Calculated properties

compound, space group, system, functional, remark, result
HfZrO4, "Pc, No. 7", "silver at the hafnium position, spin state with total moment 1 μB for defect charge -2 and 0 μB for defect charge -3", HISS, the host also self-traps holes; such values missed their lab check, emission bandwidth at 0 K for hole capture by a center of charge -3 0.56 eV
amorphous HfSiO4, -, "reaction Hf-O + H2S → Hf-SH + H-O of one molecule with one Hf-O bond, at one 2.09 Å bond picked for a low transition state, with the attacked Hf bonded to 6 O, and the leaving O to 3 Hf at angles of 97° and 151° to the bond", r2SCAN+rVV10, this method missed its lab check on reaction energies; a learned potential made the glass; other bonds change too; the search is unsure in glasses with a metal; the attacked bond doesn't fully break, "Gibbs energy of reaction ΔrG (25 °C, all partial pressures 1 bar) 0.25 eV; Gibbs energy of reaction ΔrG (400 °C, all partial pressures 1 bar) 0.90 eV; Gibbs energy of reaction ΔrG (900 °C, all partial pressures 1 bar) 1.72 eV"
Ni2Si, "Pnma, No. 62", "Zr dissolved, element-rich limits at μi = μi(pure element) or where a vacancy formation energy reaches zero, other compounds neglected", PBEsol on r2SCAN geometries, the same calculation in r2SCAN missed its lab check; this route is in doubt, "equilibrium activation energy for diffusion by the Ni vacancy mechanism, relative to its most stable site (Ni-rich limit) 4.20 eV; equilibrium activation energy for diffusion by the Ni vacancy mechanism, relative to its most stable site (Si-rich limit) 1.71 eV"
monoclinic HfO2, -, "complex formed by tin at the hafnium position and titanium at the hafnium position, charge +1, spin 1/2, about C1 symmetry, nucleus: Hf with 7 O at 2.03 to 2.23 Å, 2.23 Å from the atom with the most spin", PBEsol on HSE06 geometries, hardly checked against measurements for such a metal; the isotropic part lacks core polarization, isotropic hyperfine coupling constant of ¹⁷⁷Hf -10.2 MHz; dipolar ¹⁷⁷Hf hyperfine coupling constant T (A∥ = a_iso + 2T) -0.29 MHz
YAl3N4, "Cm, No. 8", "nickel at an interstitial site, chemically ordered alloy, growth conditions giving the lowest formation energy, Δμ(Ni) = 0 eV with respect to elemental Ni", r2SCAN with HSE06 band edges, a lower state may be missing; not checked against measurements, formation energy at the VBM for charge state -1 6.11 eV; formation energy at the VBM for charge state -2 9.33 eV
unmodified nickel (111), -, "ordered monolayer of the phosphonic acid C11H25O3P (R-PO(OH)2 → RPO3H* + ½ H2, R = undecyl), molecules packed at 3.85 per nm², 1 to a cell", rev-vdW-DF2, not checked against measurements; uncertain by about 0.2 μB, change in slab spin moment due to the molecular overlayer (ferromagnetic state) 0.2 μB per molecule
(2×1)-reconstructed Si(100) surface with each dimer atom capped by one Cl, -, "O atom (in C4H11O3P; bonded to P, and to Si of the surface) of reacted BuPO3H2 (bonded to the surface, from which Cl came loose), adsorbate coverage of 0.42 per nm²", HSE06 ΔSCF on r2SCAN+rVV10 geometries, not checked against measurements; other products may be lower, core-level O 1s binding-energy shift (relative to O bonded to P in gaseous BuPO3H2) 1.84 eV
Co, "Fm-3m, No. 225", "substitutional-interstitial Mn-C pair (Mn on the Co site), periodic simulation cell of 108 sites", RPBE on rescaled r2SCAN geometries, "not checked against measurements; only an order of magnitude, with no vibrational entropy", "log₁₀ K_pair at 100 °C (dilute-limit equilibrium ratio of pair concentration to the product of isolated-solute concentrations, all per host atom) 2.4; log₁₀ K_pair at 400 °C (dilute-limit equilibrium ratio of pair concentration to the product of isolated-solute concentrations, all per host atom) 1.8"
AlN, -, "complex formed by silicon at the aluminum position and titanium at the aluminum position, charge 0, spin 1, about C1 symmetry, nucleus: Al with 4 N at 1.84 to 1.90 Å, 3.16 Å from the atom with the most spin", r2SCAN on HSE06 geometries, -, ²⁷Al CQ -3.47 MHz; ∫(ρ↑ − ρ↓) dV over the atom's Voronoi cell 0.009 electrons
aqueous oxidation of the Si-Si bond of SiH(OH)-SiH2 in the ring SiH(OH)(SiH2)5 (a cluster model of amorphous silicon) by HO2⁻, -, "3 additional explicit water molecules, 1 M etchant, stepwise oxidation", ωB97M-V/C-PCM//B3LYP-D4, this method missed its lab check, "G_rel of the reactant complex (RC) at 25 °C, with the infinitely separated reactants set to zero -16.1 kJ mol⁻¹; Gibbs free energy of the first transition state (Si-O bond formation) relative to the separated reactants at 25 °C 16.6 kJ mol⁻¹; ΔG(INT) vs. separated reactants (adduct, 25 °C) -11.7 kJ mol⁻¹; free energy of the second transition state (Si–O bond forming, Si–Si and O–O bonds breaking, hydrogen transfer) with respect to the isolated reactants at 25 °C 7.6 kJ mol⁻¹; ΔG(separated reactants → product complex) at 25 °C -533.3 kJ mol⁻¹"
the reaction Al(acac)(CH3)2* → Al(acac)(CH3)* + CH3* on Rh(100), -, acac: acetylacetonate, harmonic transition-state theory on RPBE//rev-vdW-DF2, -, "log₁₀(k_−1/s⁻¹), reverse step, per site with θ = 1 for each reacting adsorbate, T = 300 °C 3.7; log10 of the reactive uptake coefficient per gas-surface collision at T = 300 °C -12.1"
interstitial B at the coincidence interface of C54 TiSi2(001) with N-terminated TiN(111), -, "one solute atom per 1.38 nm², matched at 7:19 surface cells, rotated by 4.2°, TiN strained by -3.1% and -3.6%, with a the shortest axis and c the longest", r2SCAN, "not checked against measurements; an idealized interface, with no sites tried inside the TiN; may depend strongly on the coverage; the host has moments that may be an artifact; the conductor would break within itself first; the fracture surfaces are metastable", "E_seg,FS (interstitial site in bulk TiSi2, solute on the TiSi2 fracture surface, negative if favourable) -0.94 eV"
transition state of the gas-phase abstraction Ir(Me-amd)(CO)2 + Cl → Ir(CH3NC(CH3)NCH2)(CO)2 + HCl, -, "doublet path; Me-amd: N,N'-dimethylacetamidinate", ωB97X-D3(BJ), -, total spin population on the atoms of the first reactant 0.73
reaction Co(iPr-amd)2* → Co(CH3CH(CH2)NC(CH3)NCH(CH3)CH3)(iPr-amd)* + H* on Co/Si-terminated CoSi(100) precovered with 5.1 Cl per nm², -, "1.56 nm² cell, iPr-amd: N,N'-diisopropylacetamidinate", harmonic transition-state theory on r2SCAN+rVV10//rev-vdW-DF2, "the same calculation in rev-vdW-DF2 missed its lab check on clean surfaces' barriers; the energy of spin polarization is rev-vdW-DF2's; includes a transfer of charge that depends on the cell, and is probably overstated; the surface itself rearranges; the layer rearranges into a higher form than its reference, and a lower one may exist; the slab's lower magnetic state isn't used; may be too fast, as any rise to the separated fragments isn't counted; may be off by tenths of an eV, from the treatment of spin; may be bound too weakly, as this method favours another spin", base-10 logarithm of the forward reaction rate constant in s⁻¹ at 200 °C -4.6; base-10 logarithm of the forward reaction rate constant in s⁻¹ at 300 °C -2.5; base-10 logarithm of the forward reaction rate constant in s⁻¹ at 400 °C -1.0
C, "Fd-3m, No. 227", "complex formed by a substitutional nitrogen impurity and a substitutional tin impurity, defect charge of -1", r2SCAN, such values missed their lab check; one k-point can split like atoms by about 0.3 eV, "mean initial-state C 1s binding energy shift of 2 atoms at 1.8 Å from the defect centre, relative to the pristine crystal -0.22 eV; C 1s binding energy shift relative to defect-free bulk in the initial-state approximation (single atom 2.1 Å from the defect centre) -3.31 eV; C 1s binding energy shift relative to defect-free bulk in the initial-state approximation (single atom 2.2 Å from the defect centre) -2.43 eV; mean C 1s BE shift vs. defect-free bulk in the initial-state approximation (2 atoms 2.5 Å from the defect centre, lower-valued of 2 groups at this distance) -2.17 eV; carbon 1s initial-state chemical shift in binding energy, referenced to the perfect lattice and averaged over the 2 atoms in the higher-valued of 2 distinct sets lying 2.5 Å from the centre of the defect -0.90 eV; mean initial-state C 1s binding energy shift of 2 atoms at 2.8 Å from the defect centre, relative to the pristine crystal -1.09 eV"
wurtzite-type Al0.67Sc0.33N with calcium substituted on 4.17% and hafnium on 4.17% of the cation sites, -, "zero stress, single Al28Sc16Hf2Ca2N48 SQS, lowest-energy unconstrained switching path found, 48 f.u. reversed", PBEsol, not checked against measurements, ferroelectric switching barrier 27.7 meV per formula unit
TaC, "Fm-3m, No. 225", "niobium at the tantalum position, element-rich limits at μi = μi(pure element) or where a vacancy formation energy reaches zero, other compounds neglected", PBEsol on r2SCAN geometries, not checked against measurements, "Nb impurity formation energy in the Ta-rich limit, referenced to bulk Nb -0.87 eV; Nb impurity formation energy in the C-rich limit, referenced to bulk Nb -1.30 eV"
4H-SiC, "P6_3mc, No. 186", "complex formed by chlorine at the carbon position and vanadium at the silicon position, on the quasi-cubic site of C and the quasi-cubic site of Si, net spin 3 μB at charge +1 and 2 μB at charge 0", r2SCAN, the spin is unsure; such values missed their lab check, emission bandwidth at 0 K for hole capture by a center of charge 0 0.43 eV
La2Si2O7 with an amorphous structure, -, "reaction Si-O + H2S → Si-SH + H-O of one molecule with one Si-O bond, at a typical Si–O–Si linkage of 118°, breaking bond 1.66 Å, target Si bonded to 4 O, leaving O to 2 Si", r2SCAN+rVV10, not checked against measurements; a learned potential made the glass; other bonds change too; the search is unsure in glasses with a metal, energy of the molecular precursor state relative to the gas-phase molecule plus the empty glass 1.41 eV
bare Al(111), -, "ordered monolayer of the carboxylic acid C13H23F3O2 (R-COOH → RCOO* + ½ H2, R = 12,12,12-trifluorododecyl), 4.15 molecules per nm², 2 per cell", rev-vdW-DF2, this kind of calculation missed its lab check; such changes were mostly too negative; a thicker slab binds a little more weakly, work function change upon coating -0.27 eV
cristobalite-like GeSe2, "I-42d, No. 122", lead at the germanium position, HSE06, a further charge may be stable, highest stable charge state 0.00 e; minimum stable charge state -2 e
Bi at the Σ13 (431)[-111] STGB in bcc Mo, -, "replacing the least crowded molybdenum atom, one solute atom for every 1.01 nm²", r2SCAN, this method missed its lab check, segregation energy relative to a substitutional site in bulk Mo (negative = favorable segregation) -1.34 eV
CO adsorbed on bare Nb(110), -, "coverage 0.81 per nm², intact", r2SCAN+rVV10, this method missed its lab check, "energy of adsorption, negative when adsorption is favorable -3.05 eV"
"slab of GaN(0001) passivated with OH on ¾ of its uppermost Ga atoms and H2O on the remaining ¼, after one-for-one replacement of OH by Cl to a coverage of 8.6 Cl/nm²", -, "removal of one surface atom as GaCl3(g), surface area of 1.05 nm² per cell", HSE06//r2SCAN+rVV10, "not checked against measurements; a rebuilt layer, which a real surface needn't reach; an upper bound; the polar slab has an unscreened field; the starting surface has a lower form", "energy cost of removal at the easiest site found, with any ligands abstracted from the surface 2.95 eV"
"Ir(111), with a quarter layer of O in fcc hollows (2×2)", -, "surface Ir atom (bonded to 9 Ir, and to C of the adsorbate; 1.2 Å below the adsorbate-free surface's top heavy atom) beside intact adsorbed CpH, coverage 0.98 per nm²", RPBE ΔSCF on r2SCAN+rVV10 geometries, "its lab check passed, but had no case like this; a bond of the surface opens", "Ir 4f7/2 binding energy (referenced to the Fermi level, calibrated to one measured line) 60.60 eV; binding energy offset of the iridium 4f7/2 photoemission peak from the substrate's own peak -0.20 eV"
zinc-blende GaP, F-43m, "Mg on Ga's site next to O on P's site, charge -2, atom: Mg with 1 O at 1.98 Å, 3 P at 2.58 to 2.63 Å and 1 Ga at 2.88 Å, part of the defect", r2SCAN ΔSCF, "such values missed their lab check, which had only other elements; one k-point can split like atoms by about 0.3 eV; the frozen core may make Mg's shifts 10 to 20% too large", Mg 2p XPS chemical shift vs. Mg on the Ga site (q = -1) 0.24 eV; initial-state contribution to the Mg 2p core-level shift relative to substitutional Mg on the Ga site in charge state -1 0.14 eV; final-state contribution to the Mg 2p core-level shift relative to Mg on the Ga site in charge state -1 0.10 eV
non-crystalline In–Ga–Zn oxide with [In]:[Ga]:[Zn] = 1:1:4, -, "Zn atom (bonded to 4 O; 3.46 Å from the defect) at an O vacancy holding two H (charge 0; as two H on metals; the missing O was bonded to 1 In, 1 Ga and 2 Zn; nearest metals Ga at 1.8 Å, Zn at 2.1 Å, In at 2.4 Å, Zn at 2.6 Å and Ga at 3.3 Å)", HSE06 on r2SCAN geometries, such values missed their lab check; a learned potential made the glass, ⁶⁷Zn C_Q -20.6 MHz
clean bixbyite Y2O3(111) surface, -, "surface O atom (bonded to 3 Y, and to Mo of the adsorbate; 0.4 Å above the adsorbate-free surface's top heavy atom) beside reacted MoF6 (split into F5Mo (on O and Y) and F (on Y)), adsorbate coverage of 0.52 per nm²", r2SCAN+rVV10, other products may be lower, distance from O to its nearest bonded Y neighbour 2.47 Å; max. O-Y bond distance 2.81 Å; O–Mo bond length to the adsorbate 1.78 Å
Ti substituting for Si at the (211) twin boundary in C11b MoSi2, -, one solute atom per 0.85 nm², PBEsol, not checked against measurements, "Rice-Wang change in work of separation per solute atom, solute at its most stable site on either fracture surface (negative if embrittling) 0.91 eV"
"thermal ALD of NiSi on Ni/Si-terminated NiSi(111) from Ni(EtCp)2, then SiH4, then H2", -, "doses: 10 Pa for 2 s then 100 Pa for 10 s then 100 Pa for 10 s, with 5 s purges", a mean-field microkinetic model on rev-vdW-DF2 (worse than guessing on published processes), "this model missed its lab check; growth from the precursor alone may be false; the model has no sink for the precursor's carbon, so any that stays limits growth", ALD window start temperature (temperature scan 50 to 400 °C) 75 °C
amorphous indium-gallium oxide (1:1 In:Ga), -, "In atom (with a share of the trapped electrons; neighbours O at 2.12, 2.14, 2.20 and 2.25 Å; H at 1.80 Å; nearest metal In at 3.10 Å; 1.8 Å from the defect) at an O vacancy with one H 2.6 Å away (charge -1; as H on metal; the missing O was bonded to 2 In and 1 Ga; the metals nearest to the vacant site are Ga at 1.6 Å, In at 1.9 Å, In at 2.0 Å, Ga at 3.6 Å and In at 3.7 Å)", HSE06 ΔSCF on r2SCAN geometries, "not checked against measurements; a learned potential made the glass; metals trap two of the electrons, and in HSE06 such forms are almost never as stable as charge +1; without the cell's charged background, about 0.2 eV higher per unit of positive charge", "EB(In 3d) − ⟨EB(In 3d, defect-free film)⟩ -0.61 eV"
ZrSiO4 with an amorphous structure, -, one triplet O2 molecule, transition-state theory on PBE0-D3(BJ) on r2SCAN+rVV10 geometries, not checked against measurements; a learned potential made the glass; the search can miss sites where the gas takes an electron or reacts; uncertain by an order of magnitude or more; a real film may be far more permeable; in some cells a lower path may be missing, "dilute-gas permeability at 25 °C (log10 of the value in mol/(m s Pa), median of 5 cells) -54.3; dilute-gas permeability at 200 °C (log10 of the value in mol/(m s Pa), median of 5 cells) -40.0; dilute-gas permeability at 400 °C (log10 of the value in mol/(m s Pa), median of 5 cells) -32.7; dilute-gas permeability at 900 °C (log10 of the value in mol/(m s Pa), median of 5 cells) -25.1"